CsLiH2 [R3m]
functional: mBEEF
formation energy: -0.08 eV per atom

ordered In0.8Ga0.2P0.6Sb0.4 [No. 44]
functional: r2SCAN+SOC
remark: doubtful: it includes the strain energy of another functional's geometry
formation energy: -0.28 eV per atom

La2SbSe [No. 123]
functional: DFT (PBEsol)
formation energy: -1.63 eV per atom

Si7C [No. 8]
functional: DFT-LDA
formation energy: 0.21 eV per atom

rhombohedral aluminium carbide
functional: DFT-LDA
formation energy: -0.11 eV per atom
experimental value: formation enthalpy -209 kJ/mol (298 K)

Zn6ZrO8 [No. 225]
functional: MACE-MPA-0 (machine-learned potential)
formation energy: -1.73 eV per atom

WGa3 [No. 25]
functional: r2SCAN+D3(BJ)-ATM
formation energy: 0.13 eV per atom

SrPd2Pt2Ag [No. 44]
functional: PET-OMAD-S (machine-learned potential)
formation energy: -0.36 eV per atom

KBeSb [P-6m2]
functional: HSE06 hybrid DFT
formation energy: -0.30 eV per atom

Ga4B2As3Sb3 [No. 156]
functional: DFT-LDA
formation energy: 0.18 eV per atom

Ti2NiAg [P4mm]
functional: r2SCAN meta-GGA
formation energy: -0.15 eV per atom

NbMo2Al [No. 40]
functional: PET-MAD-S 1.6 (machine-learned potential)
formation energy: -0.26 eV per atom

magnesium orthosilicate [No. 164]
functional: AM05
remark: doubtful: it includes the strain energy of another functional's geometry
formation energy: -2.76 eV per atom
experimental value: Mg2SiO4 (forsterite, Pnma): formation enthalpy -2173 kJ/mol (298.15 K)

Cd4SnS3Se2 [No. 44]
functional: DFT (PBEsol)
formation energy: -0.51 eV per atom

Sr2IrPdN2 [No. 47]
functional: r2SCAN+rVV10
formation energy: -0.71 eV per atom

Hf3MoC2Si2 [P3m1]
functional: SCAN+rVV10
formation energy: -0.70 eV per atom

rock-salt GaP [Fm-3m]
functional: MS2
formation energy: 0.01 eV per atom
experimental value: GaP (sphalerite, F-43m): formation enthalpy -24.4 kcal/mol (298 K, dissociation pressure)

FeRh2In [Fm-3m]
functional: RPA@PBEsol
remark: doubtful: it includes the strain energy of another functional's geometry
formation energy: -0.34 eV per atom

Ga2Al5P7 [No. 44]
functional: DFT (PBEsol)
formation energy: -0.53 eV per atom

indium niobate [No. 13]
functional: DFT-LDA
remark: doubtful: it includes the strain energy of another functional's geometry
formation energy: -2.58 eV per atom

LaAuAlSi2 [I4mm]
functional: PET-OMat-S (machine-learned potential)
formation energy: -0.54 eV per atom

Cs2SrCdBr6 [No. 225]
functional: DFT (PBEsol)
formation energy: -1.75 eV per atom

TaNS [No. 12]
functional: DFT (PBEsol)
remark: doubtful: it relaxed to a cell whose proportions differ from the given one's by over 8%
formation energy: -0.83 eV per atom

Ti3MoW2Ge2Si [Amm2]
functional: MACE-MPA-0 (machine-learned potential)
formation energy: -0.49 eV per atom